| Compound | Symmetry | Functional | Remark | Electron effective mass [m_e] |
|---|---|---|---|---|
| ScSiGeTaO$_{8}$ | #119 | mBJ | doubtful | 3.81 |
| MgWO$_{4}$ (magnesium tungstate) | #88 | DFT-r2SCAN | - | 1.37 |